Computed values

## a single Mo adatom on Mo(110) with Ni in a quarter of its top layer
r2SCAN+rVV10 results
remark: not checked against measurements; the added element's arrangement is assumed
activation energy for adatom hopping along the easiest direction: 1.051 eV
surface exchange barrier: 1.087 eV

## Si, Au substitutional neighboring a N substitutional, charge +1, Cs symmetry, local vibrational mode: the 2nd highest of 2
PBEsol at r2SCAN's lattice results
harmonic frequency calculated in the 64-atom host supercell with one k-point: 628 cm⁻¹

## reaction CO* → C* + O* on Mo/Si-terminated tetragonal MoSi2(110)
harmonic transition-state theory on optB88-vdW//rev-vdW-DF2 results
remark: the same calculation in rev-vdW-DF2 missed its lab check on barriers; a much lower path may exist
log10 k$_{fwd}$ (s⁻¹) at 200 °C: -5.7
log10 k$_{fwd}$ (s⁻¹) at 300 °C: -2.7
log10 k$_{fwd}$ (s⁻¹) at 400 °C: -0.6
log10 k$_{b}$ (s⁻¹ per site, unit coverages) at 300 °C: -5.1
log10 γ at 300 °C, γ = reaction probability per gas-surface collision: -1.4

## alpha-quartz SiO2 (P3221), Ga on Si's site next to P on Si's site, charge -1, spin 1/2, about C1 symmetry, nucleus: Si with 4 O at 1.61 to 1.62 Å, 3.03 Å from the atom with the most spin
r2SCAN on HSE06 geometries results
remark: this charge is never the stable one; the isotropic part lacks core polarization
isotropic part of the ²⁹Si hyperfine tensor: 2.98 MHz
silicon-29 dipolar hyperfine coupling constant (A∥ − A$_{iso}$)/2: -1.16 MHz